{"compound": "Ir(111), with a quarter layer of O in fcc hollows (2×2)", "system": "surface Ir atom (bonded to 9 Ir, and to Br of the adsorbate; 1.2 Å below the adsorbate-free surface's top heavy atom) beside intact adsorbed Br2, coverage 0.98 per nm²", "method": "r²SCAN+rVV10", "remark": "at best metastable, as a reacted form is lower", "shortest bond length Ir-Ir [Å]": 2.70, "longest bond length Ir-Ir [Å]": 2.75, "bond length Ir-Br (to the adsorbate) [Å]": 2.45}